Calculated properties

Compound	Symmetry	Functional	Result	measured
GaCu2BS4	No. 82	DFT-r2SCAN	density 4.29 g/cm³; energy above competing phases 9 meV/atom; cohesive energy 4.15 eV/atom	-
TlSbSe2	No. 15	r2SCAN+rVV10	density 6.77 g/cm³; energy above competing phases 21 meV/atom; cohesive energy 3.01 eV/atom	-
lutetium oxide bromide	No. 129	r2SCAN+rVV10	density 7.74 g/cm³; cohesive energy 6.15 eV/atom	-
zincblende beryllium monosulfide	No. 216	DFT-r2SCAN	density 2.36 g/cm³; energy above competing phases -1222 meV/atom; cohesive energy 4.60 eV/atom	density = 2.36 g/cm³ (cubic, 298 K), cohesive energy = 824 kJ/mol (heats of formation)
B4P4H16F4	No. 11	r2SCAN+rVV10	density 1.48 g/cm³; energy above competing phases 3 meV/atom; cohesive energy 3.56 eV/atom	-
Sr2Na5N	No. 166	DFT-r2SCAN	density 1.79 g/cm³; energy above competing phases 5 meV/atom; cohesive energy 1.97 eV/atom; states at Fermi level 0.41 per eV per atom	-
Co3Mn2VGe2P	No. 38	DFT-r2SCAN	density 7.56 g/cm³; energy above competing phases 62 meV/atom; cohesive energy 4.43 eV/atom; states at Fermi level 0.37 per eV per atom	-
rhombohedral GST-124	-	rev-vdW-DF2	density 6.30 g/cm³; energy above competing phases 3 meV/atom	density = 6.467 g/cm³ (stable, layered, calculated from lattice parameters)
platinum manganese	No. 123	DFT-r2SCAN	density 14.11 g/cm³; energy above competing phases -173 meV/atom; cohesive energy 5.21 eV/atom; states at Fermi level 0.09 per eV per atom	-
Sc2Al4C3O3	P-6m2	r2SCAN+rVV10	density 3.54 g/cm³; energy above competing phases 40 meV/atom; cohesive energy 6.38 eV/atom	-
CsVN2	Cmce	DFT-r2SCAN	density 4.28 g/cm³; energy above competing phases 21 meV/atom; cohesive energy 4.67 eV/atom	-
C2F4	P21/c	rev-vdW-DF2	density 2.14 g/cm³; energy above competing phases 391 meV/atom	-